Q: What does r2SCAN+rVV10 give for C20H13F3N2O2 (P-1)?
A: The E_f is -0.18 eV per atom.

Task: estimate the r2SCAN+U result for LiNiOF2 (P2_1/c).
Answer: E_f -2.09 eV per atom

Q: What does r2SCAN+rVV10 give for the potassium thallium tin bromide K2TlSnBr6 (P2_1/c)?
A: The E_f is -1.27 eV per atom.

Q: What does r2SCAN give for intermetallic Pd6Au5Al (Cmmm)?
A: The E_f is -0.28 eV per atom.

Q: What does r2SCAN give for intermetallic Ca2MgAu2Ga3 (Cm)?
A: The E_f is -0.61 eV per atom.

Q: What does r2SCAN give for intermetallic Zr2Ni9Cu (P4/mmm)?
A: The E_f is -0.24 eV per atom.

Task: estimate the r2SCAN result for the yttrium zinc silicide YZnSi (P6_3/mmc).
Answer: E_f -0.72 eV per atom

Q: What does r2SCAN+rVV10 give for the cesium palladium chloride Cs2PdCl4 (P4/mmm)?
A: The E_f is -1.69 eV per atom.

Q: What does r2SCAN give for the magnesium copper silicide Mg3CuSi2 (Pnma)?
A: The E_f is -0.09 eV per atom.

Task: estimate the r2SCAN result for intermetallic YbNiAl (P-62m).
Answer: E_f -0.48 eV per atom

Q: What does r2SCAN give for intermetallic ScRu2Sn (P4/mmm)?
A: The E_f is -0.54 eV per atom.

Task: estimate the r2SCAN result for the strontium palladium silicide Sr2Pd3Si5 (Ibam).
Answer: E_f -0.66 eV per atom

Q: What does r2SCAN give for the hafnium tantalum carbide Hf2TaC3 (Pnma)?
A: The E_f is -0.98 eV per atom.

Task: estimate the r2SCAN result for intermetallic Dy6Co2Al (Immm).
Answer: E_f -0.21 eV per atom

Q: What does r2SCAN give for intermetallic Ca4Rh7Bi6 (Im-3m)?
A: The E_f is -0.56 eV per atom.

Task: estimate the r2SCAN result for Rb5SbO5 (C2/c).
Answer: E_f -1.56 eV per atom